RhV2C (R3m, no. 160)
functional: r²SCAN
number of 3d electrons per vanadium atom in filled states: 3.8
barycentre of the filled part of the V 3d band referenced to the Fermi energy: -2.73 eV
number of 4d electrons per rhodium atom in filled states: 8.2
barycentre of the filled part of the Rh 4d band referenced to the Fermi energy: -2.94 eV
number of 2p electrons per carbon atom in filled states: 3.3
barycentre of the filled part of the C 2p band referenced to the Fermi energy: -4.75 eV

Ga2Ti2O7 (P21/c)
functional: r²SCAN
number of 2p electrons per oxygen atom in filled states: 4.9
occupied O 2p band centre relative to the VBM: -2.26 eV

Cu2Si2As3P (C2, no. 5)
functional: r²SCAN
number of 3d electrons per copper atom in filled states: 9.6
barycentre of the filled part of the Cu 3d band referenced to the Fermi energy: -3.00 eV
number of 3p electrons per silicon atom in filled states: 2.5
number of 4s electrons per arsenic atom in filled states: 1.6
barycentre of the filled part of the As 4s band referenced to the Fermi energy: -11.07 eV
number of 4p electrons per arsenic atom in filled states: 3.7

TiBi3Ag3S8 (R-3m, no. 166)
functional: r²SCAN
number of 4d electrons per silver atom in filled states: 9.8
occupied Ag 4d band centre relative to the VBM: -3.51 eV
number of 6s electrons per bismuth atom in filled states: 2.0
occupied Bi 6s band centre relative to the VBM: -10.66 eV
number of 6p electrons per bismuth atom in filled states: 2.2
number of 3d electrons per titanium atom in filled states: 2.5

Ho(C2O4)F·4H2O (C2/c, no. 15)
functional: r2SCAN+rVV10
number of 5d electrons per holmium atom in filled states: 1.1
occupied Ho 5d band centre relative to the VBM: -3.67 eV
number of 1s electrons per hydrogen atom in filled states: 0.4
occupied H 1s band centre relative to the VBM: -6.41 eV
number of 2p electrons per carbon atom in filled states: 1.9
occupied C 2p band centre relative to the VBM: -6.00 eV

PtHf (Pnma, no. 62)
functional: r²SCAN
number of 5d electrons per hafnium atom in filled states: 2.9
barycentre of the filled part of the Hf 5d band referenced to the Fermi energy: -2.98 eV
number of 5d electrons per platinum atom in filled states: 8.8
barycentre of the filled part of the Pt 5d band referenced to the Fermi energy: -4.22 eV

CrSb2S6 (C2/m, no. 12)
functional: r2SCAN+rVV10
number of 3d electrons per chromium atom in filled states: 4.7
barycentre of the filled part of the Cr 3d band referenced to the Fermi energy: -2.61 eV
number of 5s electrons per antimony atom in filled states: 1.6
barycentre of the filled part of the Sb 5s band referenced to the Fermi energy: -10.34 eV
number of 5p electrons per antimony atom in filled states: 2.4
number of 3p electrons per sulfur atom in filled states: 4.5

2H-TaSe2 (P63/mmc)
functional: r2SCAN+rVV10
number of 5d electrons per tantalum atom in filled states: 3.9
number of 4p electrons per selenium atom in filled states: 4.3
occupied Se 4p band centre relative to the VBM: -3.04 eV

SnMo(PO4)2 (C2/m)
functional: r2SCAN+U
number of 5s electrons per tin atom in filled states: 1.9
occupied Sn 5s band centre relative to the VBM: -3.73 eV
number of 5p electrons per tin atom in filled states: 0.8
occupied Sn 5p band centre relative to the VBM: -4.55 eV
number of 4d electrons per molybdenum atom in filled states: 3.7
occupied Mo 4d band centre relative to the VBM: -3.97 eV

NiYSb2 (P4/nmm, no. 129)
functional: r²SCAN
number of 5p electrons per antimony atom in filled states: 3.5
barycentre of the filled part of the Sb 5p band referenced to the Fermi energy: -3.38 eV

C4H4Mn3O10P2 (P-1, no. 2)
functional: r2SCAN+U+rVV10
number of 3p electrons per phosphorus atom in filled states: 1.2
occupied P 3p band centre relative to the VBM: -6.35 eV
number of 2p electrons per oxygen atom in filled states: 5.0
occupied O 2p band centre relative to the VBM: -4.22 eV

C10H8F6N8O (Cc)
functional: r2SCAN+rVV10
number of 2p electrons per carbon atom in filled states: 2.1
occupied C 2p band centre relative to the VBM: -6.22 eV
number of 1s electrons per hydrogen atom in filled states: 0.6
occupied H 1s band centre relative to the VBM: -6.65 eV
number of 2p electrons per oxygen atom in filled states: 4.6
occupied O 2p band centre relative to the VBM: -3.65 eV

ZnAgPtLa2 (P21/m, no. 11)
functional: r²SCAN
number of 4d electrons per silver atom in filled states: 9.8
barycentre of the filled part of the Ag 4d band referenced to the Fermi energy: -5.12 eV
number of 3d electrons per zinc atom in filled states: 10
barycentre of the filled part of the Zn 3d band referenced to the Fermi energy: -7.32 eV

AlK3O3 (C2/m, no. 12)
functional: r²SCAN
number of 3p electrons per potassium atom in filled states: 6.0
occupied K 3p band centre relative to the VBM: -12.57 eV
number of 3p electrons per aluminum atom in filled states: 0.7
occupied Al 3p band centre relative to the VBM: -2.17 eV
number of 2p electrons per oxygen atom in filled states: 5.3
occupied O 2p band centre relative to the VBM: -1.18 eV

Sn2PtNiLa (P4/nmm, no. 129)
functional: r²SCAN
number of 5d electrons per lanthanum atom in filled states: 2.2
barycentre of the filled part of the La 5d band referenced to the Fermi energy: -2.45 eV
number of 4f electrons per lanthanum atom in filled states: 0.2
barycentre of the filled part of the La 4f band referenced to the Fermi energy: -1.83 eV
number of 3d electrons per nickel atom in filled states: 8.9
barycentre of the filled part of the Ni 3d band referenced to the Fermi energy: -1.86 eV

C16H26O2S2 (P-1, no. 2)
functional: r2SCAN+rVV10
number of 2p electrons per carbon atom in filled states: 3.0
occupied C 2p band centre relative to the VBM: -4.69 eV
number of 1s electrons per hydrogen atom in filled states: 0.7
occupied H 1s band centre relative to the VBM: -4.90 eV
number of 2p electrons per oxygen atom in filled states: 4.8
occupied O 2p band centre relative to the VBM: -2.61 eV

Pd3NiCa2Ge4 (P-4m2, no. 115)
functional: r²SCAN
number of 3d electrons per nickel atom in filled states: 8.9
barycentre of the filled part of the Ni 3d band referenced to the Fermi energy: -1.86 eV
number of 4d electrons per palladium atom in filled states: 9.3
barycentre of the filled part of the Pd 4d band referenced to the Fermi energy: -3.79 eV
number of 4s electrons per germanium atom in filled states: 1.5
barycentre of the filled part of the Ge 4s band referenced to the Fermi energy: -8.84 eV

Cu6HfSc (Pmm2, no. 25)
functional: r²SCAN
number of 3d electrons per scandium atom in filled states: 2.0
barycentre of the filled part of the Sc 3d band referenced to the Fermi energy: -2.43 eV
number of 5d electrons per hafnium atom in filled states: 3.4
barycentre of the filled part of the Hf 5d band referenced to the Fermi energy: -2.73 eV
number of 3d electrons per copper atom in filled states: 9.7
barycentre of the filled part of the Cu 3d band referenced to the Fermi energy: -3.37 eV

LaAu2Al2 (P4/nmm)
functional: r²SCAN
number of 3p electrons per aluminum atom in filled states: 2.3
barycentre of the filled part of the Al 3p band referenced to the Fermi energy: -2.97 eV

PtGdSbO6 (P312, no. 149)
functional: r²SCAN
number of 5d electrons per gadolinium atom in filled states: 1.0
occupied Gd 5d band centre relative to the VBM: -3.69 eV
number of 4f electrons per gadolinium atom in filled states: 7.1
occupied Gd 4f band centre relative to the VBM: -3.22 eV
number of 5d electrons per platinum atom in filled states: 7.6
occupied Pt 5d band centre relative to the VBM: -3.50 eV

CrSn3P6O24 (R3, no. 146)
functional: r²SCAN
number of 3d electrons per chromium atom in filled states: 4.0
occupied Cr 3d band centre relative to the VBM: -4.27 eV
number of 5s electrons per tin atom in filled states: 0.6
occupied Sn 5s band centre relative to the VBM: -8.40 eV
number of 5p electrons per tin atom in filled states: 0.9
occupied Sn 5p band centre relative to the VBM: -5.69 eV

InTlMg2 (R-3m, no. 166)
functional: r²SCAN
number of 5p electrons per indium atom in filled states: 2.6
barycentre of the filled part of the In 5p band referenced to the Fermi energy: -2.77 eV

Al2Cu2Pd2ZrMg (P-4m2, no. 115)
functional: r²SCAN
number of 3p electrons per aluminum atom in filled states: 2.7
barycentre of the filled part of the Al 3p band referenced to the Fermi energy: -3.12 eV

Au2Bi2Sb (R-3m)
functional: r2SCAN+rVV10
number of 5s electrons per antimony atom in filled states: 1.8
barycentre of the filled part of the Sb 5s band referenced to the Fermi energy: -9.31 eV
number of 5p electrons per antimony atom in filled states: 3.4
barycentre of the filled part of the Sb 5p band referenced to the Fermi energy: -3.48 eV

BiNaRb2Cl6 (P21/c, no. 14)
functional: r2SCAN+rVV10
number of 4p electrons per rubidium atom in filled states: 6.0
occupied Rb 4p band centre relative to the VBM: -8.76 eV
number of 6s electrons per bismuth atom in filled states: 2.0
occupied Bi 6s band centre relative to the VBM: -8.60 eV
number of 6p electrons per bismuth atom in filled states: 1.8
number of 3p electrons per chlorine atom in filled states: 5.6

PuY2Rb3Te6 (C2/m, no. 12)
functional: r2SCAN+rVV10
number of 5s electrons per tellurium atom in filled states: 1.7
occupied Te 5s band centre relative to the VBM: -10.19 eV
number of 5p electrons per tellurium atom in filled states: 4.8
occupied Te 5p band centre relative to the VBM: -1.83 eV

InCuGd (P-62m, no. 189)
functional: r²SCAN
number of 5d electrons per gadolinium atom in filled states: 2.2
barycentre of the filled part of the Gd 5d band referenced to the Fermi energy: -2.07 eV
number of 4f electrons per gadolinium atom in filled states: 7.0
barycentre of the filled part of the Gd 4f band referenced to the Fermi energy: -5.47 eV
number of 3d electrons per copper atom in filled states: 9.7
barycentre of the filled part of the Cu 3d band referenced to the Fermi energy: -3.21 eV

V4CsSe8O24Cl (I4, no. 79)
functional: r2SCAN+U
number of 3p electrons per chlorine atom in filled states: 5.6
occupied Cl 3p band centre relative to the VBM: -1.63 eV
number of 2p electrons per oxygen atom in filled states: 4.7
occupied O 2p band centre relative to the VBM: -3.81 eV

K3LuB2O6 (Pnnm, no. 58)
functional: r²SCAN
number of 2p electrons per boron atom in filled states: 1.1
occupied B 2p band centre relative to the VBM: -4.26 eV
number of 2p electrons per oxygen atom in filled states: 5.0
occupied O 2p band centre relative to the VBM: -2.59 eV

C14H15BrN2O (P-1, no. 2)
functional: r2SCAN+rVV10
number of 2p electrons per carbon atom in filled states: 2.8
occupied C 2p band centre relative to the VBM: -5.22 eV
number of 1s electrons per hydrogen atom in filled states: 0.7
occupied H 1s band centre relative to the VBM: -5.72 eV
number of 2p electrons per oxygen atom in filled states: 4.7
occupied O 2p band centre relative to the VBM: -3.00 eV

In5Rh2La4 (P2/m, no. 10)
functional: r²SCAN
number of 5d electrons per lanthanum atom in filled states: 2.1
barycentre of the filled part of the La 5d band referenced to the Fermi energy: -2.15 eV
number of 4f electrons per lanthanum atom in filled states: 0.2
barycentre of the filled part of the La 4f band referenced to the Fermi energy: -1.58 eV
number of 4d electrons per rhodium atom in filled states: 8.4
barycentre of the filled part of the Rh 4d band referenced to the Fermi energy: -2.39 eV

Be2Rh2Li (P4/mbm, no. 127)
functional: r²SCAN
number of 4d electrons per rhodium atom in filled states: 8.4
barycentre of the filled part of the Rh 4d band referenced to the Fermi energy: -2.58 eV